First-principles data

B3LYP-D4/C-PCM gives the first intermediate of Ge–Si bond scission in Ge(SiH3)(OH)2-SiH3 (SiGe cluster model) by aqueous HF2⁻ (6 further explicit waters, etchant at 1 mol/L, associative path; at this point: adduct) a germanium–silicon separation along the bond to the leaving group of 2.398 Å, a new Ge–F bond length of 2.288 Å and a new bond–leaving group bond angle of 86 degrees.
B3LYP-D4/C-PCM predicts that the intermediate in the aqueous oxidation of the Ge-Si bond of Ge(SiH3)2(OH)-SiH3 (a cluster model of SiGe) by H2O2 with NH3 (3 further explicit waters, etchant at 1 mol/L, its parts already together, multistep oxidation; at this point: with the bond whole) has a germanium–silicon separation along the bond to the leaving group of 2.414 Å.
B3LYP-D4/C-PCM predicts that the second TS in the aqueous Ge-Si bond-breaking reaction between HF and the Ge(SiH3)(OH)2-SiH3 cluster model of SiGe (6 further explicit waters, etchant at 1 mol/L, associative path; at this point: Ge-Si breaks) has a germanium–silicon separation along the bond to the leaving group of 3.686 Å and an unsigned wavenumber of the imaginary mode of 40 cm^-1.
ωB97X-D3(BJ) predicts that the gas-phase silylation GeH4 + SiH2Cl2 → GeH3SiHCl2 + H2 has a r_Ge–Si (new bond in product 1) of 2.36 Å, a Ge-Si Mayer BO (bond formed, product 1) of 0.96, a Hirshfeld partial charge on the Ge atom of the first product of 0.18 e, a newly formed H–H bond length in the second product of 0.76 Å and a H–H Mayer bond order (newly formed bond, second product) of 1.00.